crystal & theory & gate electrode voltage [V] & capacitance-equivalent thickness t_CET [nm] \\
\hline
CN|Si4|Br at +2.6% strain with 20×10¹² electrons per cm² & VASP (PBE, rigid bands) & -1.77 & 1.80 \\
Cl|Ge5Si1|NC at −3% strain with 6×10¹² electrons per cm² & our DFT code (LDA, charged gate) & -0.377 & 1.63 \\
F|Si3|H at +1.5% strain with 10×10¹² electrons per cm² & our DFT code (LDA, rigid bands) & -0.549 & 1.87 \\
CN|Si1Ge2Si1|NC at −3% strain with 19×10¹² electrons per cm² & our DFT code (LDA, charged gate) & -1.91 & 1.68 \\
H/Si2/H at an electron density of 1×10¹³ cm⁻² & Quantum ESPRESSO (PBE, charged gate) & 1.86 & 1.69 \\
H|Si3Ge1|F at +1% strain with 18×10¹² holes per cm² & our DFT code (LDA, charged gate) & -1.55 & 1.91 \\